Simulation summary

Q: What does PBEsol give for tetragonal Al4C2SSe (I-4, tetragonal)?
A: The Debye temperature derived from elastic moduli is 588.7 K.

Q: What does HSE06 give for orthorhombic Sr3Ga2SnPb (Imm2, orthorhombic)?
A: The Debye temperature derived from elastic moduli is 229.3 K.